First-principles data

Formula  Case  Theory  Remark  Lowest segregation energy relative to the same kind of site in bulk CuAl2 (negative if bound) [eV]
interstitial B at the (211) twin boundary in θ-CuAl2  1.36 at/nm² of solute  DFT (PBEsol)  not checked against measurements; may include another fault beside the boundary  -0.64